BeCaO2 (I-42d)
functional: HSE06+BSE
binding energy of the lowest direct exciton: 0.869 eV
energy of the lowest bright exciton: 6.032 eV
onset of strong absorption (10 per μm): 6.012 eV
reflectance at 589 nm: 10.25 %
refractive index at 589 nm: 1.942

triclinic Ag2SnGeSi2P6 (#1), ordered P1 structure with 50% unlike-atom pairs
functional: HSE
remark: doubtful
calculated band gap: 0.4 eV

tetragonal PtNi6Cu (#123)
functional: PBEsol+DMFT
largest lasting moment of a d shell in the paramagnet: 0.361 μB
largest instantaneous moment of a d shell: 1.046 μB
mass enhancement of the quasiparticles: 2.157

tetragonal Rb2ZnSnTe4 (#121), -1% strain applied along the [001] axis
functional: GGA-PBEsol
mean electron effective mass: 0.29 electron masses

tetragonal La2Zn5In3 (#115)
functional: r²SCAN
calculated band gap: 0.0 eV

tetragonal Cd2Hg3Te5 (#119)
functional: PET-OMat-S+D3(BJ) (machine-learned potential)
formation energy: -0.2 eV per atom

C6H6N2O2Te (P-1)
functional: rVV10
calculated smallest direct gap: 2.089 eV

tetragonal Zr4GaB (#124), pressure: 10 GPa
functional: r²SCAN
change in volume: -7.021 %

trigonal NaGeBiTe3 (#156), -1% strain applied along the [0001] axis
functional: GGA-PBEsol
calculated smallest direct gap: 1.047 eV

orthorhombic TaPtSi (#62)
functional: GAM
density of states within about 0.4 eV of the Fermi level: 0.543 states/eV per atom

ZrTiS4 (P2/m)
functional: HSE06+D3
calculated smallest direct gap: 1.288 eV

Pb2Zn3SeTe4 (Immm)
functional: GGA-PBEsol
formation energy: -0.2 eV per atom

trigonal InAl5As3Sb3 (#156)
functional: MACE-MPA-0 (machine-learned potential)
remark: without LO-TO splitting
highest zone-center phonon frequency: 339 cm⁻¹

orthorhombic TiPdSi (#62)
functional: MACE-MPA-0 (machine-learned potential)
formation energy: -0.9 eV per atom

rhombohedral CaMnF6 (#148)
functional: GGA-PBEsol
volume: 14 Å³ per atom

Pb2STe (Cm)
functional: GGA-PBEsol
formation energy: -0.4 eV per atom